{"formula": "subsurface F interstitial in Si/Ti-terminated C54-TiSi2(131)", "case": "a < b < c setting, F coverage 1.4 nm⁻², lowest-energy site at 2.15–4.3 Å depth", "xc": "rev-vdW-DF2", "remark": "metastable, as a structure with a displaced host atom lies lower", "F height above the topmost atoms of the clean surface [Å]": -2.63, "r(F–nearest Si) [Å]": 1.84, "r(F–nearest Ti) [Å]": 2.01, "atoms-in-molecules (AIM) charge of fluorine [e]": -0.93}
{"formula": "saddle-point configuration for an inward F hop at the Rh(110) surface", "case": "1.6 F/nm², most stable subsurface site at depth ≤ 2.15 Å ↔ most stable site at depth 2.15–4.3 Å", "xc": "rev-vdW-DF2", "F height above the topmost atoms of the clean surface [Å]": -3.51, "r(F–nearest Rh) [Å]": 2.01, "atoms-in-molecules (AIM) charge of fluorine [e]": -0.64}
{"formula": "atomic fluorine incorporated interstitially just below the Al-terminated (100) facet of NiAl", "case": "F adlayer at 10.6 at./nm² (7 at./cell), most weakly held atom buried at its energetically preferred site no more than 2.15 Å down, rest of the layer still on the surface", "xc": "rev-vdW-DF2", "F height above the topmost atoms of the clean surface [Å]": -0.03, "r(F–nearest Al) [Å]": 1.69, "minimum separation between this F and the remaining F adatoms [Å]": 2.55, "atoms-in-molecules (AIM) charge of fluorine [e]": -0.90}
{"formula": "F adsorbed on Mo(111)", "case": "1.9 F/nm², most stable site", "xc": "rev-vdW-DF2", "F height above the topmost atoms of the clean surface [Å]": 1.34, "r(F–nearest Mo) [Å]": 2.11, "atoms-in-molecules (AIM) charge of fluorine [e]": -0.72}